Simulation summary

Calculations on IPb2Sb [#156] with PET-MAD-S 1.6 (machine-learned potential) yield a formation energy of -0.36 eV per atom.
Calculations on WCrO6 [P4cc] with DFT (PBEsol) yield a formation energy of -1.84 eV per atom.
Calculations on Heusler AlRu2Ta with DFT (PBE) yield a formation energy of -0.73 eV per atom.
Calculations on Mo3Ta2W2 [#12] with DFT (PBEsol) yield a formation energy of -0.10 eV per atom.
With rSCAN, we obtain for Br2CsI2Rb3 [#139] (remark: doubtful: it includes the strain energy of another functional's geometry) a formation energy of -1.91 eV per atom.
Calculations on FeHS2 [#63] with DFT (PBE) (remark: doubtful: it includes the strain energy of another functional's geometry) yield a formation energy of -0.18 eV per atom.
With SevenNet-0 (machine-learned potential), we obtain for perovskite AlCTi3 a formation energy of -0.63 eV per atom.
With DFT (PBEsol), we obtain for AlGa3N4 [#8] a formation energy of -0.80 eV per atom.
Calculations on CHfNTi [#123] with MACE-MPA-0 (machine-learned potential) yield a formation energy of -1.38 eV per atom.
With r2SCAN+D3(BJ)-ATM+SOC, we obtain for CuAlCl4 (cuprous aluminum chloride) [#10] (remark: doubtful: it includes the strain energy of another functional's geometry) a formation energy of -1.34 eV per atom.
Calculations on HfO6Pb2Sn [#83] with SevenNet-0 (machine-learned potential) yield a formation energy of -2.02 eV per atom.
With DFT (PBEsol), we obtain for WCo4Ni3 [P-4m2] a formation energy of -0.01 eV per atom.
Calculations on GaIn2PSb2 [#156] with PW91 yield a formation energy of -0.15 eV per atom.
Calculations on Co2NiSi6 [#164] with DFT (PBE) yield a formation energy of -0.46 eV per atom.
With DFT (PBE), we obtain for Cu3In4Ni5 [#156] (remark: doubtful: it includes the strain energy of another functional's geometry) a formation energy of -0.01 eV per atom.
With optB88-vdW, we obtain for C3Si2Zn2 [#160] a formation energy of 0.47 eV per atom.